DFT results

- monoclinic In2Al3AsSb4 in #8: r2SCAN meta-GGA mean distance from the In site to its 4 nearest neighbours 2.784 Å
- monoclinic GaIn4AsSb4 in #8: r2SCAN meta-GGA mean distance from the In site to its 4 nearest neighbours 2.788 Å
- monoclinic Al2In4SbPAs4 in #8: HSE06 hybrid DFT mean distance from the In site to its 4 nearest neighbours 2.652 Å
- CuZnInSe3 in Cm: r2SCAN meta-GGA mean distance from the In site to its 4 nearest neighbours 2.618 Å
- monoclinic Ag4InGaB2S8 in #5: HSE06 hybrid DFT mean distance from the In site to its 4 nearest neighbours 2.464 Å
- monoclinic barium indium oxide in #14: r2SCAN meta-GGA mean distance from the In site to its 4 nearest neighbours 2.050 Å